DFT results

Formula; Case; Functional; Remark; Bond distance R(C–H) [Å]; Carbon–carbon bond length [Å]; Perpendicular height above the outermost heavy atom of the adsorbate-free substrate [Å]
dried amorphous SiO2 surface with strained, exposed Si and a free OH density of 1.4 nm⁻²; "C atom (in C4H8O; bonded to 2 H and 2 C; one of 2 alike) of reacted butanal (inserted into a surface Si-O bond), θ = 0.69 nm⁻²"; r²SCAN+rVV10; "one small patch, and a learned potential made the glass; the surface is metastable, as it has a lower form; other products may be lower"; 1.09; 1.52; 0.9